DFT results

sinoite (disilicon dinitride oxide), (B_Si–H_i) defect complex, charge +1, spin 1/2, about C1 symmetry, nucleus: N with 1 B at 1.64 Å and 2 Si at 1.80 to 1.82 Å, with the most spin / DD-PBE0 on HSE06 geometries / isotropic ¹⁴N hyperfine coupling a 32.2 MHz / axial ¹⁴N hyperfine coupling b (A∥ = a + 2b) 39.0 MHz / quadrupole coupling eQVzz/h of ¹⁴N 4.04 MHz / net spin on the atom (in its Voronoi cell) 0.816 electrons
beta-trisilicon tetranitride (P6_3/m), (B_Si–Va_N) defect complex, charge -1, spin 1/2, on the N site with 3 Si at a mean 1.73 Å, about Cs symmetry, nucleus: N with 3 Si at 1.70 to 1.83 Å, 1.83 Å from the atom with the most spin / PBEsol on HSE06 geometries (remark: this charge is never the stable one) / isotropic ¹⁴N hyperfine coupling a 54.1 MHz / axial ¹⁴N hyperfine coupling b (A∥ = a + 2b) 2.85 MHz / quadrupole coupling eQVzz/h of ¹⁴N -2.17 MHz / net spin on the atom (in its Voronoi cell) 0.083 electrons
wurtzite aluminium nitride, (H_i–H_i) defect complex, charge -1, spin 1/2, about C3v symmetry, nucleus: N with 4 Al at 1.84 to 1.92 Å, 2.14 Å from the atom with the most spin, mean of 3 alike / PBEsol on HSE06 geometries (remark: this charge is never the stable one) / isotropic ¹⁴N hyperfine coupling a 18.7 MHz / axial ¹⁴N hyperfine coupling b (A∥ = a + 2b) 4.70 MHz / quadrupole coupling eQVzz/h of ¹⁴N -0.44 MHz / net spin on the atom (in its Voronoi cell) 0.089 electrons
wurtzite gallium(III) nitride, (B_Ga–Va_Ga) defect complex, charge -1, spin 1, about C1 symmetry, nucleus: N with 3 Ga at 1.92 to 1.93 Å, 3.63 Å from the atom with the most spin / r²SCAN on HSE06 geometries (remark: in a test radical the isotropic part was over 25% off the all-electron value) / isotropic ¹⁴N hyperfine coupling a 29.5 MHz / axial ¹⁴N hyperfine coupling b (A∥ = a + 2b) 17.9 MHz